DFT results

Task: estimate the r2SCAN with spin-orbit coupling, by independent particles and with the shift to HSE06's gap, at long wavelengths result for K2CuCdSiAs3 (Pm) (gap: HSE06, wavelength: 589, thickness: 500).
Answer: zero-frequency IPA refractive index n(0) including spin–orbit interaction 2.94 and Δn(ω→0) (IPA+SOC) 1.343